Crystal	Space group	System	Method	Remark	Result
gaseous SnMe3	-	name: trimethyltin	ωB97M-V//ωB97X-D3(BJ)	-	change in cation energy upon geometry optimization from the neutral structure -0.92 eV; change in anion energy upon geometry optimization from the neutral structure -0.59 eV
Mo vacancy near the interface of h-BN on monolayer MoS2	-	3.1 Å into monolayer MoS2 from interface 2, site bonded to 6 S	r2SCAN+rVV10	one site in one model; one charge is only metastable; the carrier is trapped on other atoms nearby; not converged with the cell's size; a broken-symmetry spin state; the same calculation in HSE06 missed its lab check	ε(+2/+1) − E_VBM (monolayer MoS2) -0.21 eV
TiN(111) capped by 1 ML O in the next-layer N positions, with one in three O bearing H	-	reaction O-H* + HfCl4 → O-HfCl3* + HCl at a full inhibitor layer of trimethoxy(propyl)silane (bound by Si(nPr)(OMe)3 + H* → SiC5H13O2* + CH4O; 1.8 per nm²), surface cell area 1.62 nm², p = 10 Pa	transition-state theory on r2SCAN+rVV10	not checked against measurements; an unconfirmed saddle; with estimated vibrations	Arrhenius activation energy of the reaction from the adsorbed state at 250 °C 0.51 eV; log10 A (s⁻¹), reaction from the adsorbed state, 250 °C 10.9; log k (base 10, k in s⁻¹) for the surface reaction from the adsorbed state at 250 °C 6.0; log10 of the reactive uptake coefficient at 250 °C -5.7
clean Cu2O(111) slab	-	reaction Cu* + CH3COOH(g) → Cu vacancy holding 1 H + Cu(CH3COO)(g) at a top Cu atom (originally bonded to 1 O), 1.24 nm² surface cell	RPBE//r2SCAN+rVV10	r2SCAN+rVV10 missed its lab check on which materials etch; its electronic state is in doubt	overall reaction energy per removed atom 1.58 eV
O vacancy with extra H and F, near the a-Al2O3/a-In3GaZn2O8 interface	-	0.4 angstroms inside the Al2O3 (amorphous) from interface 1	r²SCAN	one site in one model; a lower structure may be missing; not checked against measurements	binding energy (positive if bound) relative to a free H atom and a free F atom (charge +2 before and after) 7.81 eV; binding energy (positive if bound) relative to a free H atom and a free F atom (Fermi level at the VBM of amorphous In3GaZn2O8) 7.81 eV; binding energy (positive if bound) relative to a free H atom and a free F atom (Fermi level at mid-gap of amorphous In3GaZn2O8) 7.81 eV; binding energy (positive if bound) relative to a free H atom and a free F atom (Fermi level at the CBM of amorphous In3GaZn2O8) 7.81 eV
freestanding polar orthorhombic (Pmn2_1) HfO2 (110) slab with 4 cation layers	-	3.4 x 5.1 x 3.8 Å reference cell for hkl, uncovered surfaces	one-shot HSE06 on r2SCAN+rVV10 orbitals and geometries	not checked against measurements; the k-mesh can miss a band edge	electron affinity from the bulk CBM, averaged over both surfaces 2.42 eV
amorphous In-Ga-Zn oxide (In:Ga:Zn = 1:1:2)	-	In atom (neighbours O at 2.11, 2.15, 2.17, 2.20, 2.32 and 2.32 Å; nearest metal Zn at 3.11 Å), defect-free, quenched sample 4	r2SCAN ΔSCF	not checked against measurements; a learned potential made the glass	In 3d core-level binding energy shift relative to the In average in the defect-free film -0.03 eV
gaseous ReBr5	-	name: rhenium pentabromide	r2SCAN-D4//ωB97X-D3(BJ)	the singlet is spin-contaminated, so the true gap is probably about twice this	singlet–triplet electronic energy gap (ES − ET) 0.28 eV
an isolated pair of neutral Pd and I atoms	-	lowest electronic state found, relative to the separate atoms	scalar-relativistic LDA	not checked against measurements	interaction energy at a separation of 0.35 Å 9068.4 eV; interaction energy at a separation of 0.4 Å 6279.8 eV; interaction energy at a separation of 0.45 Å 4548.9 eV; interaction energy at a separation of 0.5 Å 3380.4 eV; interaction energy at a separation of 0.6 Å 1917.0 eV; interaction energy at a separation of 0.7 Å 1105.3 eV
an isolated pair of neutral Zn and Sr atoms	-	lowest electronic state found, relative to the separate atoms	scalar-relativistic MP2	not checked against measurements	interaction energy at a separation of 0.9 Å 199.8 eV; interaction energy at a separation of 1 Å 127.5 eV; interaction energy at a separation of 1.1 Å 83.78 eV; interaction energy at a separation of 1.2 Å 56.25 eV; interaction energy at a separation of 1.8 Å 8.329 eV; interaction energy at a separation of 2 Å 5.054 eV
wurtzite AlN with Lu on 8.33% of the cation sites	-	(0001) film at +3% biaxial strain, one quasi-random Al44Lu4N48 cell	LDA	not checked against measurements	a-axis lattice parameter 3.234 Å; lattice parameter c 4.849 Å
(1,5-cyclooctadiene)dimethylplatinum adsorbed on bare Cu(111)	-	associative (non-dissociative) adsorption at 1.14 nm⁻²	r2SCAN+rVV10	-	adsorption-induced deformation energy of the surface 0.02 eV; E(adsorbate in adsorbed geometry) − E(relaxed free adsorbate) 0.16 eV; adsorbate-surface interaction energy E_int at the adsorbed geometry -1.25 eV; E_ads,nl (nonlocal dispersion part of the adsorption energy) -0.79 eV
TiSi2	Fddd	randomly placed C atoms on Si sites, 6.2 per 100 lattice sites, or 9% of the Si sites	GGA-PBEsol	-	electronic density of states at the Fermi energy, N(EF) 0.38 states/(eV atom)
reactant-side complex on the gas-phase abstraction pathway from Ga(CH3)3 + H to Ga(CH2)(CH3)2 + H2	-	spin doublet	PW6B95-D3(BJ)//ωB97X-D3(BJ)	not checked against measurements	enthalpy relative to the separated reactants at 298 K -38.9 kJ/mol
gas-phase reaction Sn(tBu)(NMe2)3 + H2O → Sn(NMe2)3(OH) + isobutane	-	-	transition-state theory on ωB97M(2)//PBE0-D3(BJ)	not checked against measurements; the barrier from the reactants' complex may be much higher	log10(k_obs/s⁻¹) under pseudo-first-order conditions, 100 Pa co-reactant, 200 °C -15.4; log10(k_obs/s⁻¹) under pseudo-first-order conditions, 100 Pa co-reactant, 300 °C -12.3; log10(k_obs/s⁻¹) under pseudo-first-order conditions, 100 Pa co-reactant, 400 °C -10.1
reaction SiH2Br* → SiHBr* + H* on Si-terminated ZrSi2(021) (axes c < a < b)	-	-	RPBE//rev-vdW-DF2	-	activation barrier relative to the adsorbed reactant 0.57 eV
bare Ru(0001) surface	-	Cl atom (in Cl3Ti; bonded to Ti, and to Ru of the surface; one of 2 alike) of the adsorbed product of the step TiCl4 → TiCl3* + Cl*, 0.99 nm⁻² coverage	r2SCAN+rVV10	the product may have lower forms	r(Cl-Ti) 2.34 Å; distance from adsorbate Cl to the bonded surface Ru atom 2.64 Å; z − z(top heavy atom of the adsorbate-free surface) 2.6 Å
isolated system of one neutral bromine atom and one neutral technetium atom	-	lowest state found, referenced to the free atoms	scalar-relativistic CCSD(T)	not checked against measurements; less sure, as one determinant describes the pair poorly	interaction energy at a separation of 2.2 Å -2.544 eV
an interstitial O2 molecule in amorphous In-Ga-Zn oxide (In:Ga:Zn = 1:2:1)	-	at a site beside a void where it rests at charge 0 as a triplet O2 molecule, with O bonded to no metal, and O bonded to no metal	DD-PBE0	a learned potential made the glass; not checked against measurements, and a related check on crystals missed; one site in one model	(0/-2) CTL below the CBM 0.93 eV; (0/-1) CTL below the CBM 1.16 eV; (-1/-2) CTL below the CBM 0.69 eV
gas-phase dissociative electron attachment e⁻ + Mn(EtCp)2 → Mn(EtCp)⁻ + EtCp	-	-	B2GP-PLYP-D3(BJ)//ωB97X-D3(BJ)	not checked against measurements; a ground state's spin is unsure	thermochemical reaction threshold ΔE(0 K) 2.10 eV
HCl adsorbed on Si-terminated tetragonal MoSi2(112)	-	-	rev-vdW-DF2	this method missed its lab check on binding energies	adsorption Gibbs free energy ΔG_ads(T, p) at T = 200 °C and p = 10 Pa, harmonic approximation 0.69 eV; adsorption Gibbs free energy ΔG_ads(T, p) at T = 300 °C and p = 10 Pa, harmonic approximation 0.88 eV; adsorption Gibbs free energy ΔG_ads(T, p) at T = 400 °C and p = 10 Pa, harmonic approximation 1.08 eV
amorphous SiO2 with 4.1 OH per nm²	-	C atom (in a molecule with no bond to the surface; bonded to 2 H and 2 C; one of 2 alike) of intact adsorbed BuOH, coverage 0.69 per nm²	HSE06 ΔSCF on r2SCAN+rVV10 geometries	not checked against measurements; one small patch, and a learned potential made the glass; the surface is metastable, as it has a lower form	core-level C 1s binding-energy shift (relative to C bonded to 2 H and 2 C in gaseous BuOH, 1.52 and 1.52 Å from its heavy neighbours) -0.69 eV
AlMe3 adsorbed on GaN(10-10), with one F on each top Ga and one H on each top N	-	coverage 1.01 per nm², intact	RPBE-D3//r2SCAN+rVV10	not checked against measurements; at best metastable, as a reacted form is lower in r2SCAN+rVV10	adsorption energy referenced to ½ (AlMe3)2 -0.45 eV
pyrrole adsorbed on bare Si(100), with buckled dimers (p(2×2))	-	associative (non-dissociative) adsorption at 0.85 nm⁻²	ωB97M-V//r2SCAN+rVV10	the same calculation in r2SCAN+rVV10 missed its lab check	adsorption energy, defined as E(adsorbate/surface) − E(surface) − E(free adsorbate) -2.01 eV